compound	space group	case	method	remark	result
AgAlO₂	P6₃/mmc	+2.4% shear deformation between [112̄0] and [11̄00]	rMGGAC	doubtful	hole effective mass (harmonic mean over directions) 2.578 mₑ
AsS₃Y₃	Cm	same cell size and shape as In₃AsS₃	DFT (LDA)	-	hole effective mass (harmonic mean over directions) 1.291 mₑ
C₆H₂B₂Cl₂O₄	P1̄	pressure: 6 GPa	r2SCAN+D3(BJ)-ATM	doubtful	hole effective mass (harmonic mean over directions) 1.156 mₑ
Hf2TiGeO8	Cmmm	-	SG4	-	hole effective mass (harmonic mean over directions) 1.826 mₑ; shear modulus (VRH average) 111.0 GPa; polycrystalline Young's modulus (Hill) 286.4 GPa; ν_VRH 0.290; polycrystalline longitudinal elastic wave velocity vl 7.064 km/s